Calculated properties

When the aqueous cleavage of the Ge-N bond of Ge(OH)3-NHGeH3 (a cluster model of germanium oxynitride) by H2O2 (keeping its O-O bond) (3 further explicit waters, etchant at 1 mol/L, an alternative to the lowest path found, associative path) is calculated with ωB97M-V/SMD//B3LYP-D4 (remark: this method missed its lab check), the Gibbs free energy barrier at 25 °C (largest rise from the reactants or any preceding minimum) is 64.7 kJ mol⁻¹. We ran harmonic transition-state theory on RPBE//rev-vdW-DF2 on the reaction AlH2(Me-amd)* → AlH(Me-amd)* + H* on Co(0001) (Me-amd: N,N'-dimethylacetamidinate) (remark: the barrier may be too low, as DFT didn't follow the whole path) and found that its lg(k_fwd/s⁻¹) at 200 °C is 13.0, its lg(k_fwd/s⁻¹) at 300 °C is 13.1, its lg(k_fwd/s⁻¹) at 400 °C is 13.1, its log10 k_b (s⁻¹ per site, unit coverages) at 300 °C is -2.3 and its common logarithm of the reaction probability per molecule striking the surface from the gas at 300 °C is -2.6. We ran ωB97X-D3(BJ) on gaseous PCl2(hmds)⁻ (doublet, anion of: (bis(trimethylsilyl)amino)dichlorophosphine) and found that its ZPE is 6.340 eV. We ran PBEsol on rescaled r2SCAN geometries on P bound to the N vacancy in N1 Ti2 (space group P42/mnm) (P next to 6 Ti, including the vacancy's formation, P taken from PH3 with release of H2, removed N referred to the pure element) (remark: not checked against measurements) and found that its solution energy without ZPE correction is 3.28 eV and its solution energy with zero-point vibrational energy (ZPVE) evaluated at the r2SCAN level is 3.13 eV. When polar Pca2₁ ZrO2 with cation-site fractions of 3.12% Ba and 3.12% W (stress-free, one quasi-random Zr30BaWO64 cell) is calculated with r²SCAN (remark: not checked against measurements; uncertain, as one strain is very soft), the Hill average of the bulk modulus, K_H is 156 GPa and the shear modulus (Voigt–Reuss–Hill average) is 91 GPa. When a C atom (bonded to O and 2 C, and to O of the surface) of intact adsorbed hexafluoroacetylacetone (enol) on fluorinated monoclinic HfO2(001), with 7.6 bridging F per nm² (coverage 0.95 per nm²) is calculated with r2SCAN on r2SCAN+rVV10 geometries (remark: one of several forms of this termination; the surface is metastable, as it has a lower form; at best metastable, as a reacted form is lower), the Bader charge on C in the ground state is 1.05 e, the Bader charge on core-ionised C, counting the hole's positive charge is -0.02 e and the Bader electrons gained by the adsorbate upon core-hole creation (overestimates the charge transfer) is 0.56. When one impact of a neutral 25 eV Ne atom on bare Cu(111) (incident along the normal, on a line that passes 0.71 Å from Cu at the top and 1.90 Å from Cu at the top, slab at 0 K, depths below the host's highest atom, negative above it) is calculated with r2SCAN molecular dynamics (remark: the pseudopotentials make the closest collision's repulsion too low; one trajectory, not a mean), the projectile depth at 28.4 fs is -0.67 Å, the projectile depth at 36.7 fs is -0.99 Å, the projectile depth at 44.2 fs is -1.49 Å, the projectile depth at 51.3 fs is -2.02 Å, the projectile depth at 65 fs is -3.10 Å and the projectile depth at 71.9 fs is -3.64 Å. When Be-doped AlSb (F-43m, 5.4×10²⁰ cm⁻³, 3.12% of Al sites substituted) (periodic array of neutral dopants, at the undoped r2SCAN+rVV10 lattice, no spin-orbit coupling) is calculated with HSE06 on r2SCAN geometries (remark: not checked against measurements), the doped-to-undoped band velocity ratio at the Fermi surface, corrected for supercell band folding is 1.01, the retained spectral weight (unfolded band, Fermi surface) is 98 %, the Be character of the band at the Fermi surface is 0.8 % and the projection of the pristine host band onto the atom the dopant replaces, at the Fermi surface is 0.4 %. We ran HISS on defect complex of an oxygen vacancy and an added hydrogen atom near the a-ZrO2/a-Al2O3 heterointerface (0.9 Å into the amorphous Al2O3 from interface 1) (remark: one site in one model; includes a wider rearrangement of the stack; a nearby site is lower; a lower state of another sort isn't counted; not checked against measurements) and found that its detachment energy of hydrogen as a free atom, with the charge state staying at +1 is 3.74 eV. We ran HISS on an O vacancy with added 2 F near the interface of HfO2/SiO2 on Si(001) (model 2) (0.0 Å into the Si from interface 1, the upper (001) face of Si against SiO2) (remark: one site in one model; one charge is only metastable; the same calculation in HSE06 missed its lab check) and found that its Fermi energy relative to the Si VBM at which charge states +2 and 0 are equally stable is -0.03 eV and its Fermi energy relative to the Si VBM at which charge states +1 and 0 are equally stable is -0.68 eV. We ran r²SCAN on an O atom (bonded to 4 In; 3.99 Å from the defect) at an O vacancy holding one H (charge +1; as H on metal; the missing O was bonded to 4 In; nearest metals In at 2.2 Å, In at 2.4 Å, In at 2.6 Å, In at 2.7 Å and Ga at 2.9 Å) in amorphous In-Ga oxide (In:Ga = 3:1) (remark: such values missed their lab check; a learned potential made the glass) and found that its ¹⁷O quadrupolar coupling constant C_Q is -2.87 MHz and its quadrupole asymmetry parameter η is 0.52. We ran HSE06 on r2SCAN geometries on an In atom (neighbours O at 2.10, 2.11, 2.15 and 2.19 Å; nearest metal In at 3.26 Å; 2.07 Å from the defect) with the most spin in its sphere at an O vacancy with one H 2.9 Å away (charge 0; as H on metal; the missing O was bonded to 3 In and 1 Zn; the metals nearest to the vacant site are In at 2.1 Å, In at 2.2 Å, Zn at 2.3 Å, In at 2.3 Å and In at 3.6 Å) in amorphous multicomponent oxide with In, Ga and Zn cations in a mole ratio of 4:1:1 (remark: a learned potential made the glass; it may ionize in a larger cell; this form is never the stable one in HSE06) and found that its s-projected atomic spin population (PAW sphere) is 0.107 electrons, its α minus β p-electron population in the atom's PAW sphere is 0.045 electrons and its spin-up minus spin-down d occupation in the atom's PAW sphere is 0.008 electrons. We ran harmonic transition-state theory on RPBE//rev-vdW-DF2 on Si3H8* splitting into SiH3SiH2* and SiH3* on the (111) facet of C54-TiSi2, Si-terminated, with 3.7 N(CH3)2 per nm² preadsorbed (1.36 nm² cell) (remark: an adsorbed state may be short-lived; it may split as it lands; the layer rearranges into a higher form than its reference, and a lower one may exist; a lower path, on which other bonds change too, may exist; the reactant is unbound in this method, so this means little) and found that its lg(k_fwd/s⁻¹) at 200 °C is -13.9, its lg(k_fwd/s⁻¹) at 300 °C is -9.8 and its lg(k_fwd/s⁻¹) at 400 °C is -6.9. When the etch step Br(g) → Br (on its neighbour Si), with the surface's Si-Si parted (the first reaction of Br• near the Si-Si dimer bond of (*Si)2(*SiF)SiF) on Si(100)-(2×1) passivated with one F per dimer atom (two per dimer) (1.18 nm² cell) is calculated with r2SCAN+rVV10 (remark: this method missed its lab check on barriers; a barrierless path may exist; a lower path may exist; another bond may react more easily; its electronic state is in doubt; other bonds change too; semilocal DFT tends to lower or remove radicals' barriers; the etchant has already bound at the start; the path was followed in a higher electronic state; the saddle may be that of another motion), the transition-state energy relative to the initial state of the path is 0.28 eV. When an unsupported 6-cation-layer HfO2 (101) slab cleaved from the tetragonal P42/nmc phase (indexed on a 3.6 × 3.6 × 5.2 Å cell, with 2 H2O taken up on each face, doped with 1 La for Hf and 1 interstitial H per 45 Å² cell, dopants in the middle layers) is calculated with r2SCAN+rVV10 (remark: not checked against measurements; sensitive to the arrangement of H; the k-mesh can miss a band edge), the ionisation potential at the surface with the higher vacuum level before doping is 6.91 eV, the ionisation energy at the face with the lower vacuum level before doping is 6.05 eV, the electron affinity at the face with the higher vacuum level before doping is 3.02 eV, the EA on the side with the lower vacuum level before dopant incorporation is 2.16 eV and the calculated VBM–CBM gap (counting any surface states) is 3.89 eV. When a Ge_Y center in cubic Y2O3 (space group Ia-3) (charge 0, spin 1/2, on the Y site with 6 O at a mean 2.28 Å, about C3 symmetry, nucleus: Ge with 3 O at 1.89 Å, part of the defect and with the most spin) is calculated with r2SCAN on HSE06 geometries (remark: this charge is never the stable one), the e²qQ/h of ⁷³Ge is 6.76 MHz and the site spin magnetisation (Voronoi-cell integration) is 0.462 electrons. When 1.4×10²¹ cm⁻³ C-doped InAlP2 (P-4m2 host, Al-site dopant fraction 12.5%) (ordered alloy, periodic array of neutral dopants, at the undoped r2SCAN lattice, site symmetry m, no spin-orbit coupling) is calculated with HSE06 on r2SCAN geometries (remark: not checked against measurements; another form is close in energy, and other methods may prefer it), the calculated gap between occupied and unoccupied bands of the doped supercell at the sampled k-points is 1.072 eV. When a Ga atom (bonded to 4 O; to 5 O without the defect; 3.18 Å from the defect) at interstitial H (charge -1; as H on metal; nearest metals Zn at 1.7 Å, Ga at 1.7 Å, Zn at 2.6 Å, Ga at 3.2 Å and In at 3.3 Å) in amorphous multicomponent oxide with In, Ga and Zn cations in a mole ratio of 1:1:2 is calculated with LAK on r2SCAN geometries (remark: such values missed their lab check; a learned potential made the glass; usually not the lowest form at this charge; includes a lasting rearrangement of the glass), the gallium-71 quadrupolar coupling C_Q is 15.7 MHz. We ran ωB97X-D3(BJ) on the gas-phase insertion reaction of GeH2 with SiBr4 giving GeH2BrSiBr3 and found that its charge on the silicon centre in the product by Hirshfeld partitioning is 0.19 e and its charge on the germanium centre in the product by Hirshfeld partitioning is 0.22 e. We ran G0W0@ωB97X-D3(BJ)//ωB97X-D3(BJ) on gaseous RhF2(OH) (name: difluoro(hydroxo)rhodium) (remark: not checked against measurements) and found that its binding energy of the occupied level numbered 13 from the HOMO, degenerate sets counted once is 15.1 eV, its binding energy of the occupied level numbered 14 from the HOMO, degenerate sets counted once is 15.6 eV, its binding energy of the occupied level numbered 15 from the HOMO, degenerate sets counted once is 16.4 eV, its binding energy of the occupied level numbered 16 from the HOMO, degenerate sets counted once is 17.0 eV, its binding energy of the occupied level numbered 17 from the HOMO, degenerate sets counted once is 17.1 eV and its binding energy of the occupied level numbered 18 from the HOMO, degenerate sets counted once is 17.4 eV. When bond scission in HCOOH* to give HCO* and OH* on Ir(111) with a pre-existing PF3 adlayer of density 2.9 nm⁻² (1.03 nm² cell) is calculated with harmonic transition-state theory on optB88-vdW//rev-vdW-DF2 (remark: the same calculation in rev-vdW-DF2 missed its lab check on clean surfaces' barriers; any barrier to entering the layer is left out), the log10 of the reactive sticking probability at 300 °C, assuming no blocking by the layer is -1.8. We ran PBEsol on HSE06 geometries on Mn_Ga-Be_i in wurtzite GaN (charge +1, spin 5/2, about Cs symmetry, nucleus: Ga with 4 N at 1.91 to 1.96 Å, 3.18 Å from the atom with the most spin, mean of 2 alike) (remark: the isotropic part lacks core polarization) and found that its gallium-69 contact hyperfine constant is 12.2 MHz and its b(⁶⁹Ga) (axial hf term, A∥ = a + 2b) is 0.95 MHz. We ran DD-r2SCAN on a Pt_Ti center in rutile TiO2 (net spin 0 μB at charge 0 and 1 μB at charge -1) (remark: depends on the cell's size) and found that its ΔQ (0/-1) is 1.78 amu^½ Å and its largest atomic displacement between the 0 and -1 charge states is 0.09 Å. We ran r²SCAN on interstitial O near the interfaces of SiO2 on 4H-SiC(0001) and (000-1) (5.0 Å into the amorphous SiO2 from interface 2, the C face, (000-1), of 4H-SiC against SiO2, bonded to 2 Si at charge 0, bonded to 2 Si at charge -2, Fermi level at the VBM of 4H-SiC, against O2 molecules) (remark: one site in one model; includes a wider rearrangement of the stack; the defect moves or rebonds away from this site; not converged with the cell's size; its depth differs with its charge; not checked against measurements) and found that its defect formation energy E_f for q = -2 is 4.41 eV. When C on Si's site next to Ge on Si's site in beta-Si3N4 (space group P63/m) (in its lowest form at each charge) is calculated with r²SCAN (remark: not checked against measurements), the double acceptor level (1-/2-) above E_v is 3.61 eV, the pressure coefficient of ε(-1/-2) − E_V is 16 meV/GPa and the pressure derivative of the (-1/-2) level depth below the conduction-band minimum is -2 meV/GPa. When F_C-Mg_Si in 4H-SiC (in its lowest form at each charge) is calculated with DD-r2SCAN (remark: its two charges lie on unlike sites or axes; not checked against measurements), the transition level (1+/1-) above E_v is 2.03 eV, the pressure coefficient of ε(+1/-1) − E_V is 4 meV/GPa and the pressure derivative of the (+1/-1) level depth below the conduction-band minimum is -2 meV/GPa. When a Pd_i center in LiNbO3-type LiTaO3 is calculated with r2SCAN with HSE06 band edges (remark: a lower state may be missing; less sure for a partly filled d or f shell; an unsure finite-size correction; a charge may not be stable; the host's gap is unsure; the guest may have taken a host atom's site), the transition level (4+/3+) above E_v is 2.42 eV and the transition level (4+/3+) below E_c is 3.02 eV. We ran r2SCAN+rVV10 on the reaction OH* + phenol → OPh* + H2O (surface group's replacement) on hydroxylated rutile-SnO2(110) carrying 4.7 terminal OH nm⁻² and 4.7 bridging OH nm⁻² (1.29 nm² cell) (remark: not checked against measurements; sensitive to the slab's thickness) and found that its adsorption energy prior to reaction, negative for binding is -0.88 eV, its E_rxn (separated products vs. separated reactants) is 0.05 eV, its overall reaction energy at the best site found, separated reactants to separated products is -0.04 eV, its reaction energy excluding product desorption (separated reactants to adsorbed products) is -0.70 eV and its E_des (product) is 0.74 eV. When Al(CH3CH(CH2)CH3)2(Cp)* → Al(CH3CH(CH2)CH3)2* + (Cp)* on the Al/Rh-terminated RhAl(110) surface is calculated with harmonic transition-state theory on RPBE//rev-vdW-DF2 (remark: an adsorbate's ring lies on the surface, and has nearly left its metal; no saddle was found on the path), the lg(k_fwd/s⁻¹) at 200 °C is 12.9, the lg(k_fwd/s⁻¹) at 300 °C is 13.0 and the lg(k_fwd/s⁻¹) at 400 °C is 13.0. When one Xe atom in non-crystalline SiO2 of normal mass density from a bond-switching simulation (at one cell's bottleneck, in a ring of 7 Si and 7 O atoms, centred 2.21 Å from the nearest atom of the undisturbed glass, closest contact Xe to O 2.74 Å) is calculated with r2SCAN on r2SCAN+rVV10 geometries (remark: not checked against measurements; the glass is a bond-switching model), the permeation energy barrier ΔE_perm (top of the easiest pathway through the glass, with the free gas as zero) is 2.63 eV and the diffusion activation energy E_D (maximum along the most favourable pathway through the glass, measured from the most stable site) is 2.75 eV. When Cd-doped GaSb (F-43m, 5.5×10²⁰ cm⁻³, 3.12% of Ga sites substituted) (periodic array of neutral dopants, at the undoped r2SCAN+rVV10 lattice, no spin-orbit coupling) is calculated with r²SCAN (remark: not checked against measurements), the distance of E_F below the VB edge is 0.244 eV and the energy difference between the conduction band edge and the Fermi level (E_c − E_F) is 0.725 eV. We ran r2SCAN+rVV10 on the reaction Si-O + HBr → Si-Br + H-O of one molecule with one Si-O bond in Hf2Si2O5N2 (amorphous) (at one 1.68 Å bond picked as typical, with the attacked Si bonded to 2 O and 2 N, and the leaving O to 1 Si and 2 Hf at angles of 92° and 127° to the bond) (remark: this method missed its lab check on reaction energies; a learned potential made the glass; other bonds change too; the search is unsure in glasses with a metal; the molecule falls apart with no barrier; the attacked bond doesn't fully break) and found that its Gibbs free energy of reaction at 25 °C with each gas at 1 bar is 1.49 eV, its Gibbs free energy of reaction at 400 °C with each gas at 1 bar is 2.09 eV and its Gibbs free energy of reaction at 900 °C with each gas at 1 bar is 2.86 eV.